First-principles data

| compound | method | remark | result |
|---|---|---|---|
| P6/mmm AlB2(0001) on 6H SiC(10-10) | r2SCAN+rVV10 with HSE06 band edges | this method failed a lab check: a barrier's change between two metals on one substrate | electron barrier 1.09 eV; hole barrier 1.83 eV |
| tetragonal TiAl3(001) deposited on rhombohedral Sb(0001) | r2SCAN+rVV10 | - | work of separation 1.64 J/m²; shortest distance across 2.72 Å; contact potential 0.15 eV |